First-principles data

Si2H6 on Si-terminated Mo3Si(110) with 17.7 F atoms per nm² preadsorbed, surface cell area 1.35 nm² | rev-vdW-DF2 (remark: the surface itself rearranges; it may split as it lands) | internal Si-H bond length of the adsorbate 1.49 angstrom | adsorbate Si–Si bond length 2.35 angstrom